Simulation summary

Within r2SCAN+rVV10, an MFM capacitor at V = 0 (film: Pca21 Hf0.5Zr0.5O2 (001), both electrodes: VN (111) with N termination) (film thickness 8 cation planes, ordered cation arrangement, misfit strain taken up by rock-salt VN, sharp interfaces, no domain walls, P measured from cubic fluorite) (remark: the same calculation in HSE06 missed its lab check; an electrode reconstructed; sensitive to spin) is found to have an electron barrier (interface that the polarization points toward) of 3.30 eV and a hole barrier (interface that the polarization points toward) of 1.38 eV.